detailed balance with unit sticking on rev-vdW-DF2 gives WBr4 adsorbed on Si-terminated tetragonal WSi2(112) (remark: this method missed its lab check on binding energies; the surface itself rearranges) a log10 of the desorption rate constant in s⁻¹ (200 °C) of -15.7, a log10 of the desorption rate constant in s⁻¹ (300 °C) of -9.9 and a log10 of the desorption rate constant in s⁻¹ (400 °C) of -5.8.
detailed balance with unit sticking on RPBE//rev-vdW-DF2 predicts that surface-bound CF2CCHCCF on aluminum-terminated θ-CuAl2(001) (remark: the same calculation in rev-vdW-DF2 missed its lab check on binding energies) has a log10 of the desorption rate constant in s⁻¹ (200 °C) of -15.2, a log10 of the desorption rate constant in s⁻¹ (300 °C) of -9.0 and a log10 of the desorption rate constant in s⁻¹ (400 °C) of -4.7.
detailed balance with unit sticking on optB88-vdW//rev-vdW-DF2 gives SiBr3I adsorbed on Si-terminated hexagonal MoSi2(10-11) (remark: the same calculation in rev-vdW-DF2 missed its lab check on binding energies) a log10 of the desorption rate constant in s⁻¹ (200 °C) of 10.2, a log10 of the desorption rate constant in s⁻¹ (300 °C) of 11.3 and a log10 of the desorption rate constant in s⁻¹ (400 °C) of 12.1.
detailed balance with unit sticking on optB88-vdW//rev-vdW-DF2 predicts that CH2CHCHCO* on Ru(0001) (remark: the same calculation in rev-vdW-DF2 missed its lab check on binding energies) has a log10 of the desorption rate constant in s⁻¹ (200 °C) of -14.1, a log10 of the desorption rate constant in s⁻¹ (300 °C) of -8.3 and a log10 of the desorption rate constant in s⁻¹ (400 °C) of -4.2.
detailed balance with unit sticking on RPBE//rev-vdW-DF2 gives Mo(CH2CHCH2)Cp(CO)2 adsorbed on Mo(321) (remark: the same calculation in rev-vdW-DF2 missed its lab check on binding energies; some starts fell apart, so it may be short-lived) a log10 of the desorption rate constant in s⁻¹ (200 °C) of -6.6, a log10 of the desorption rate constant in s⁻¹ (300 °C) of -1.8 and a log10 of the desorption rate constant in s⁻¹ (400 °C) of 1.5.
detailed balance with unit sticking on rev-vdW-DF2 predicts that PF3 adsorbed on Si-terminated IrSi(011) (axes b < a < c) (remark: this method missed its lab check on binding energies) has a log10 of the desorption rate constant in s⁻¹ (200 °C) of 3.7, a log10 of the desorption rate constant in s⁻¹ (300 °C) of 5.9 and a log10 of the desorption rate constant in s⁻¹ (400 °C) of 7.5.
detailed balance with unit sticking on rev-vdW-DF2 gives NH3 adsorbed on Si-terminated TiSi(210) (axes b < c < a) (remark: this method missed its lab check on binding energies) a log10 of the desorption rate constant in s⁻¹ (200 °C) of 3.5, a log10 of the desorption rate constant in s⁻¹ (300 °C) of 5.5 and a log10 of the desorption rate constant in s⁻¹ (400 °C) of 6.9.
detailed balance with unit sticking on rev-vdW-DF2 gives CH3Cl* on Cu(111) (remark: this method missed its lab check on binding energies) a log10 of the desorption rate constant in s⁻¹ (200 °C) of 11.7, a log10 of the desorption rate constant in s⁻¹ (300 °C) of 12.1 and a log10 of the desorption rate constant in s⁻¹ (400 °C) of 12.3.
detailed balance with unit sticking on r²SCAN+rVV10//rev-vdW-DF2 predicts that CH3C(CH3)O(ads) on TiSi2(021) (C49 structure, Si termination, a < c < b) (remark: the same calculation in rev-vdW-DF2 missed its lab check on binding energies; the surface itself rearranges) has a log10 of the desorption rate constant in s⁻¹ (200 °C) of 2.7, a log10 of the desorption rate constant in s⁻¹ (300 °C) of 5.5 and a log10 of the desorption rate constant in s⁻¹ (400 °C) of 7.4.
detailed balance with unit sticking on optB88-vdW//rev-vdW-DF2 predicts that AlCp adsorbed on Al-terminated RuAl(100) (remark: the same calculation in rev-vdW-DF2 missed its lab check on binding energies) has a log10 of the desorption rate constant in s⁻¹ (200 °C) of 6.7, a log10 of the desorption rate constant in s⁻¹ (300 °C) of 8.2 and a log10 of the desorption rate constant in s⁻¹ (400 °C) of 9.2.
detailed balance with unit sticking on r²SCAN+rVV10//rev-vdW-DF2 gives C2H6 adsorbed on Hf/N-terminated HfN(100) (remark: the same calculation in rev-vdW-DF2 missed its lab check on binding energies; the program warned about an electronic state) a log10 of the desorption rate constant in s⁻¹ (200 °C) of 10.8, a log10 of the desorption rate constant in s⁻¹ (300 °C) of 11.3 and a log10 of the desorption rate constant in s⁻¹ (400 °C) of 11.7.
detailed balance with unit sticking on rev-vdW-DF2 predicts that HCl bound to the (001) face of β-Mo2N terminated by both molybdenum and nitrogen (remark: this method missed its lab check on binding energies; some starts fell apart, so it may be short-lived) has a log10 of the desorption rate constant in s⁻¹ (200 °C) of 9.8, a log10 of the desorption rate constant in s⁻¹ (300 °C) of 10.5 and a log10 of the desorption rate constant in s⁻¹ (400 °C) of 10.9.
detailed balance with unit sticking on rev-vdW-DF2 gives O2(ads) on Ti5Si3(0001) with Si/Ti termination (remark: this method missed its lab check on binding energies; the program warned about an electronic state; some starts fell apart, so it may be short-lived) a log10 of the desorption rate constant in s⁻¹ (200 °C) of -8.7, a log10 of the desorption rate constant in s⁻¹ (300 °C) of -4.3 and a log10 of the desorption rate constant in s⁻¹ (400 °C) of -1.3.
detailed balance with unit sticking on RPBE//rev-vdW-DF2 predicts that CH3CH2NHCH3 adsorbed on Ni-terminated δ-Ni2Si(100) (axes b < a < c) (remark: the same calculation in rev-vdW-DF2 missed its lab check on binding energies) has a log10 of the desorption rate constant in s⁻¹ (200 °C) of 11.5, a log10 of the desorption rate constant in s⁻¹ (300 °C) of 12.5 and a log10 of the desorption rate constant in s⁻¹ (400 °C) of 13.1.
detailed balance with unit sticking on r²SCAN+rVV10//rev-vdW-DF2 predicts that Al(N(CH3)2)Br2 on the Al-terminated Al3Ti(110) surface (remark: the same calculation in rev-vdW-DF2 missed its lab check on binding energies) has a log10 of the desorption rate constant in s⁻¹ (200 °C) of -9.5, a log10 of the desorption rate constant in s⁻¹ (300 °C) of -4.7 and a log10 of the desorption rate constant in s⁻¹ (400 °C) of -1.3.
detailed balance with unit sticking on RPBE//rev-vdW-DF2 predicts that CH3NCH2 adsorbed on Si-terminated MnP-type RhSi(011) (axes b < a < c) (remark: the same calculation in rev-vdW-DF2 missed its lab check on binding energies) has a log10 of the desorption rate constant in s⁻¹ (200 °C) of 9.7, a log10 of the desorption rate constant in s⁻¹ (300 °C) of 10.8 and a log10 of the desorption rate constant in s⁻¹ (400 °C) of 11.6.
detailed balance with unit sticking on rev-vdW-DF2 predicts that Ni(CH2CHCH2)Cp adsorbed on Ni/Si-terminated NiSi(010) (axes b < a < c) (remark: this method missed its lab check on binding energies) has a log10 of the desorption rate constant in s⁻¹ (200 °C) of -4.1, a log10 of the desorption rate constant in s⁻¹ (300 °C) of -0.2 and a log10 of the desorption rate constant in s⁻¹ (400 °C) of 2.5.
detailed balance with unit sticking on RPBE//rev-vdW-DF2 predicts that HI* on Rh(111) (remark: the same calculation in rev-vdW-DF2 missed its lab check on binding energies; some starts fell apart, so it may be short-lived) has a log10 of the desorption rate constant in s⁻¹ (200 °C) of 13.3, a log10 of the desorption rate constant in s⁻¹ (300 °C) of 13.4 and a log10 of the desorption rate constant in s⁻¹ (400 °C) of 13.5.
detailed balance with unit sticking on RPBE//rev-vdW-DF2 gives AlH(CH3)I adsorbed on Al-terminated Al3Ta(110) (remark: the same calculation in rev-vdW-DF2 missed its lab check on binding energies) a log10 of the desorption rate constant in s⁻¹ (200 °C) of 3.7, a log10 of the desorption rate constant in s⁻¹ (300 °C) of 6.1 and a log10 of the desorption rate constant in s⁻¹ (400 °C) of 7.8.
detailed balance with unit sticking on optB88-vdW//rev-vdW-DF2 gives cyclo[C(CH2CH3)(SiH3)CHCHCHCH](ads) on CoSi2(111), Si-terminated (remark: the same calculation in rev-vdW-DF2 missed its lab check on binding energies) a log10 of the desorption rate constant in s⁻¹ (200 °C) of 10.1, a log10 of the desorption rate constant in s⁻¹ (300 °C) of 11.3 and a log10 of the desorption rate constant in s⁻¹ (400 °C) of 12.0.
detailed balance with unit sticking on r²SCAN+rVV10//rev-vdW-DF2 predicts that PF3 adsorbed on Pt(111) (remark: the same calculation in rev-vdW-DF2 missed its lab check on binding energies) has a log10 of the desorption rate constant in s⁻¹ (200 °C) of -6.6, a log10 of the desorption rate constant in s⁻¹ (300 °C) of -2.6 and a log10 of the desorption rate constant in s⁻¹ (400 °C) of 0.2.
detailed balance with unit sticking on rev-vdW-DF2 predicts that SiH3OCH(CH2N(CH3)2)(CH3) adsorbed on Si-terminated NiSi2(111) (remark: this method missed its lab check on binding energies; some starts fell apart, so it may be short-lived) has a log10 of the desorption rate constant in s⁻¹ (200 °C) of 9.5, a log10 of the desorption rate constant in s⁻¹ (300 °C) of 10.9 and a log10 of the desorption rate constant in s⁻¹ (400 °C) of 11.9.
detailed balance with unit sticking on r²SCAN+rVV10//rev-vdW-DF2 predicts that H2O on Ru/Si-terminated RuSi(110) (CsCl prototype) (remark: the same calculation in rev-vdW-DF2 missed its lab check on binding energies) has a log10 of the desorption rate constant in s⁻¹ (200 °C) of 9.5, a log10 of the desorption rate constant in s⁻¹ (300 °C) of 10.3 and a log10 of the desorption rate constant in s⁻¹ (400 °C) of 10.9.
detailed balance with unit sticking on RPBE//rev-vdW-DF2 gives PH3(ads) on CoAl(110) with Al/Co termination (remark: the same calculation in rev-vdW-DF2 missed its lab check on binding energies) a log10 of the desorption rate constant in s⁻¹ (200 °C) of 4.3, a log10 of the desorption rate constant in s⁻¹ (300 °C) of 6.2 and a log10 of the desorption rate constant in s⁻¹ (400 °C) of 7.5.